DFT results

According to r2SCAN+rVV10, Mg2Ga2TeS4 (P-3m1) has a volume of 21.9 Å³/atom. According to r2SCAN meta-GGA, ScTi₅N₄ (C2/m) has a resistivity at 300 K of a square wire 8 nm wide in r2SCAN, with any correction for spin-orbit coupling of 30.8 μΩ cm, a Drude lifetime of the electrons at 300 K in r2SCAN, with any correction for spin-orbit coupling of 13.1 fs, a phonon-limited resistivity at 77 K by Ziman's formula in r2SCAN, with any correction for spin-orbit coupling of 2.91 μΩ cm, a plasma energy in r2SCAN, with any correction for spin-orbit coupling of 3.06 eV, a rise of the phonon-limited resistivity with temperature at 300 K in r2SCAN, with any correction for spin-orbit coupling of 0.451 % per K and a ratio of the highest to the lowest resistivity by direction of 3.44. According to r2SCAN meta-GGA, CrB-type scandium monosilicide (Cmcm) has a shear modulus of 76 GPa and a Young's modulus of 184 GPa. According to an optimally tuned hybrid (PBE-based), InAl₃P₄ (P4̄3m) has a tuned share of exact exchange at short range of 25.3 % and a spread of the Wannier function that it's tuned on of 3.26 Å². According to Meep, on r2SCAN, La7Ni3 (P63mc) has a wire-grid extinction ratio at 365 nm of 25.5 dB and a wire-grid transmittance at 365 nm of 67 %. According to Eliashberg theory (on r2SCAN's linear response, with PBEsol's spin-orbit correction), Hf₂GaN (P6₃/mmc) has a Sommerfeld coefficient γ in r2SCAN, with any correction for spin-orbit coupling of 3.90 mJ/(mol K²), a superconducting temperature by anisotropic Eliashberg theory in r2SCAN, with any correction for spin-orbit coupling of 0.5 K, an electron-phonon coupling λ of 0.40, a superconducting temperature by isotropic Eliashberg theory of 0.3 K, a London penetration depth without defects in r2SCAN, with any correction for spin-orbit coupling of 56 nm and a coherence length without defects in r2SCAN, with any correction for spin-orbit coupling of 1870 nm. According to r2SCAN+rVV10, La7Se8 (Fm-3m) has a net magnetic moment of 0.00 μB/atom. According to r2SCAN meta-GGA, the Rb₄PaO₅(001) surface (I4) has a surface energy of 0.31 J/m2. At the MPB, on r2SCAN with the gap of HSE06 level, Cu₂MgSiTe₄ (I4̄2m) shows a least pitch of two waveguides at 1550 nm of 1242 nm. According to HSE06 hybrid DFT, Ca₃PbTi₄O₁₂ (Pm) has a highest vibration at Γ, without the longitudinal shift, in HSE06 of 837 cm⁻¹, a strength of the strongest infrared line in HSE06 of 4852 km/mol per formula unit, a strength per volume of all the infrared lines in HSE06 of 153.55 km/mol per Å³ and a share of the strongest infrared line in the strength of all, in HSE06 of 14 %. At the r2SCANh level, SrMg₃GeN₄ (Cm) shows a volume of 13.0 Å³/atom. According to r2SCAN meta-GGA, orthorhombic calcium metastannate has a calculated band gap of 3.24 eV. As measured, CaSnO3 (Pnma) has a band gap of 4.4 eV (orthorhombic perovskite).